Calculated properties

NaMo3Se3 [P63/m]; r²SCAN+rVV10; modulus of elasticity in shear 25 GPa; elastic modulus (E) 63 GPa
CaY3 [P-6m2]; r²SCAN+rVV10; ΔH_f 0.04 eV/atom